With DFT-r2SCAN, we obtain for La2Cu3AlGe4 in P-4m2 a plasma energy of 2.99 eV, an rms band velocity at the Fermi level of 6.14 ×10⁵ m/s, a ρ0 × λ of 40.3 ×10⁻¹⁶ Ω m², a lowest plasma frequency ωp of 1.46 eV, a max. plasma freq. of 3.51 eV and a figure of merit ρλ along the optimal transport axis of 30.9 ×10⁻¹⁶ Ω m². Calculations on CoMoTa in Ima2 with DFT-r2SCAN yield a plasma energy of 3.33 eV, an rms band velocity at the Fermi level of 2.46 ×10⁵ m/s, a ρ0 × λ of 11.9 ×10⁻¹⁶ Ω m², a lowest plasma frequency ωp of 3.27 eV, a max. plasma freq. of 3.37 eV and a figure of merit ρλ along the optimal transport axis of 11.3 ×10⁻¹⁶ Ω m². With DFT-r2SCAN, we obtain for InCuHf2 in P4/mmm a plasma energy of 3.64 eV, an rms band velocity at the Fermi level of 3.98 ×10⁵ m/s, a ρ0 × λ of 16.3 ×10⁻¹⁶ Ω m², a lowest plasma frequency ωp of 3.27 eV, a max. plasma freq. of 3.81 eV and a figure of merit ρλ along the optimal transport axis of 13.7 ×10⁻¹⁶ Ω m². Calculations on Y5PTe4 in I4/mmm with r2SCAN+rVV10 yield a plasma energy of 3.75 eV, an rms band velocity at the Fermi level of 6.06 ×10⁵ m/s, a ρ0 × λ of 22.1 ×10⁻¹⁶ Ω m², a lowest plasma frequency ωp of 1.47 eV, a max. plasma freq. of 4.47 eV and a figure of merit ρλ along the optimal transport axis of 15.9 ×10⁻¹⁶ Ω m². With DFT-r2SCAN, we obtain for Sn2Sr3N2 in I4/mmm a plasma energy of 3.72 eV, an rms band velocity at the Fermi level of 6.26 ×10⁵ m/s, a ρ0 × λ of 23.5 ×10⁻¹⁶ Ω m², a lowest plasma frequency ωp of 1.33 eV, a max. plasma freq. of 4.46 eV and a figure of merit ρλ along the optimal transport axis of 16.7 ×10⁻¹⁶ Ω m². With DFT-r2SCAN, we obtain for Au3IrBa8 in C222 a plasma energy of 1.67 eV, an rms band velocity at the Fermi level of 3.05 ×10⁵ m/s, a ρ0 × λ of 57.7 ×10⁻¹⁶ Ω m², a lowest plasma frequency ωp of 1.51 eV, a max. plasma freq. of 1.88 eV and a figure of merit ρλ along the optimal transport axis of 49.3 ×10⁻¹⁶ Ω m². With DFT-r2SCAN, we obtain for SnPdNiHf in F-43m a plasma energy of 4.19 eV, an rms band velocity at the Fermi level of 5.20 ×10⁵ m/s and a ρ0 × λ of 14.8 ×10⁻¹⁶ Ω m². Calculations on MgYSi3 in Cmcm with DFT-r2SCAN yield a plasma energy of 4.46 eV, an rms band velocity at the Fermi level of 6.12 ×10⁵ m/s, a ρ0 × λ of 16.4 ×10⁻¹⁶ Ω m², a lowest plasma frequency ωp of 4.05 eV, a max. plasma freq. of 4.83 eV and a figure of merit ρλ along the optimal transport axis of 14.4 ×10⁻¹⁶ Ω m².